At the scalar-relativistic Hartree-Fock level, an isolated neutral C–W atom pair (lowest state found, referenced to the free atoms) (remark: not checked against measurements; lacks spin-orbit coupling, which matters here) shows a two-body interaction energy at 1.4 Å separation of 2.767 eV and a two-body interaction energy at 1.5 Å separation of 0.784 eV. At the HISS level, interstitial H near the interface of amorphous Al2O3 on amorphous In3GaZn2O8 (2.5 Å into the amorphous In3GaZn2O8 from interface 1, bonded to 1 O at charge +1, bonded to 1 O at charge -1, Fermi level at the VBM of amorphous In3GaZn2O8, against H2 molecules) (remark: one site in one model; the H stays a proton, with its electrons on the stack's own atoms; not checked against measurements) shows a defect formation energy in charge state -1 of 3.37 eV. According to LDA on PBEsol geometries, aluminum atoms randomly occupying titanium lattice sites in hexagonal Ti [P6<sub>3</sub>/mmc] (6.2 defects per 100 lattice sites) has an electronic density of states at the Fermi energy, N(E<sub>F</sub>) of 0.97 states/(eV atom). According to r2SCAN ΔSCF, a nearest-neighbor W<sub>In</sub>–F<sub>i</sub> pair in monoclinic InGaZnO<sub>4</sub> [P2/m] (Ga and Zn ordered in rows, charge +2, on the In site with 6 O at 2.17 to 2.23 Å, atom: F with 2 In at 2.18 to 2.23 Å, 2 Zn at 2.18 to 2.65 Å and 6 O at 2.24 to 2.62 Å, part of the defect) (remark: such values missed their lab check, which had only other elements) has a F 1s core-level binding energy shift relative to substitutional F on the O site in charge state +1 of -1.22 eV, a F 1s BE shift due to initial-state effects, relative to the F-on-O defect at q = +1 of -1.19 eV and a core-hole screening contribution to the F 1s binding-energy shift with respect to substitutional F_O with charge +1 of -0.03 eV. According to ωB97M-V//PBE0-D3(BJ), the gas-phase reaction SnBr4 + H2O → SnBr3(OH) + HBr (remark: not checked against measurements) has a reaction enthalpy at 298 K of 70.9 kJ mol⁻¹, a Gibbs free energy of reaction at 298 K and 1 bar of 61 kJ mol⁻¹, a Gibbs free energy of reaction at 500 K and 1 bar of 54 kJ mol⁻¹ and a Gibbs free energy of reaction at 700 K and 1 bar of 46 kJ mol⁻¹. According to r²SCAN, a Zn atom (neighbours O at 1.94, 1.94 and 1.95 Å; H at 1.72 Å; nearest metal Zn at 3.00 Å; 1.72 Å from the defect) at interstitial H (charge 0; as H on metal; nearest metals Zn at 1.7 Å, Zn at 1.8 Å, Ga at 3.1 Å, Ga at 3.2 Å and Zn at 3.7 Å) in amorphous In-Ga-Zn oxide (In:Ga:Zn = 1:1:4) (remark: a learned potential made the glass; the structure isn't a minimum in HSE06; this form is never the stable one in HSE06) has a s contribution to the local spin moment in the PAW sphere of 0.003 electrons, a p component of the local spin magnetization in the PAW sphere of 0.027 electrons and an atomic d spin population ρ<sub>d</sub> within the PAW radius of 0.047 electrons. According to PBEsol on HSE06 geometries, a nearest-neighbor Ga<sub>Si</sub>–V<sub>Si</sub> pair in c-Si (charge 0, spin 1/2, about Cs symmetry, nucleus: Si with 3 Si at 2.37 to 2.44 Å, 3.73 Å from the atom with the most spin, mean of 2 alike) (remark: the isotropic part lacks core polarization) has a ²⁹Si isotropic hyperfine coupling constant of -64.4 MHz and an anisotropic part b of the silicon-29 hyperfine interaction (where A∥ = a + 2b) of -4.29 MHz. At the rev-vdW-DF2 level, iPrOH adsorbed on bare Ir(111) (non-dissociative adsorption, θ = 0.98 nm⁻²) (remark: the same calculation in r2SCAN+rVV10 missed its lab check) shows a binding energy to the surface (negative if bound) of -0.83 eV. At the rev-vdW-DF2//r2SCAN+rVV10 level, the reaction BuPO3H2 → O2P(OH)Bu* + H* (by O-H scission; BuPO3H2 = butylphosphonic acid) on clean Pt(111) (A = 1.07 nm² per cell) (remark: not checked against measurements; its electronic state is in doubt) shows an energy change of reaction from isolated reactants to adsorbed products of -1.05 eV. At the r²SCAN level, 4H-SiC:N (P63mc, [N] = 3.0×10²¹ cm⁻³, 6.25% of Si sites) (neutral dopant in a periodic supercell, quasi-cubic site with 4 C neighbors, undoped r2SCAN lattice parameters, C<sub>s</sub> site symmetry, without SOC) (remark: not checked against measurements; another form is close in energy, and other methods may prefer it; the valence band edge is ill-defined) shows a shift of the lowest minority-spin VBM-derived level upon doping of -0.330 eV, a minority-spin spectral weight carried by the lowest level arising from the splitting of the valence band maximum (VBM) of 13 %, a doping-induced shift of the second-lowest level of the split valence band edge (minority spin) of -0.159 eV, a share of the valence-band-edge spectral weight in its second-lowest split component (minority spin) of 10 %, a shift on doping of the third-lowest level into which the valence band edge splits (minority spin) of 0.003 eV and a spectral weight of the third-lowest level into which the valence band edge splits (minority spin) of 46 %. At the PBEsol ΔSCF on r2SCAN geometries level, a nearest-neighbor B<sub>Si</sub>–Sn<sub>Si</sub> pair in quartz (SiO<sub>2</sub>) [P3<sub>2</sub>21] (charge -1, atom: B with 4 O at 1.46 to 1.48 Å, part of the defect) (remark: such values missed their lab check, which had only other elements) shows a B 1s core-level binding energy shift relative to substitutional B on the Si site in charge state -1 of -0.19 eV. According to B2GP-PLYP-D3(BJ)//ωB97X-D3(BJ), the gas-phase dissociation SiMe3(NiPr2) → SiMe2(NiPr2) + CH3 (remark: not checked against measurements) has a BDE at 0 K of 3.76 eV.